Within N12-SX, trigonal ordered W₀.₅Mo₀.₅Se₁.₂₅Te₀.₇₅ [P3m1, trigonal] is found to have a calculated minimum direct energy gap of 1.212 eV.
Within r2SCAN meta-GGA, Ta4NiIr7 [C2/m] is found to have a mean interatomic distance between iridium and its 12 nearest neighbouring atoms of 2.765 Å and a mean interatomic distance between nickel and its 12 nearest neighbouring atoms of 2.727 Å.
Within DFT-LDA, cubic Ba₂CuSeO₆ [Fm3̄m, cubic] is found to have a net magnetization of 0.00 Bohr magnetons per atom.
rhombohedral Te₂Se [R3m, rhombohedral] (biaxially strained by -2.4% in the (0001) plane) was studied in evGW@r2SCAN, where its calculated VBM–CBM gap equals 0.75 eV.